DFT results

r²SCAN predicts that MoRh$_{4}$Zn$_{3}$ in P4/mmm, #123 has a mean imaginary part of the interband dielectric function from 800 to 2500 nm of 35.
r²SCAN predicts that Ag$_{6}$Ga$_{5}$ in C2/m, #12 has a ρλ product along the least favorable axis of 19.1 ×10⁻¹⁶ Ω m².
HSE predicts that BaCaFe$_{4}$O$_{8}$ in P$\bar{3}$1m, #162 has a largest magnitude of the magnetisation integrated over one Fe-centred atomic sphere of 3.71 μ_B.
r²SCAN gives cubic Rb$_{2}$GeF$_{6}$ a n(F 2p) per atom summed over filled states of 5.6 and a centroid of the occupied F 2p PDOS (E$_{VBM}$ = 0) of -1.18 eV.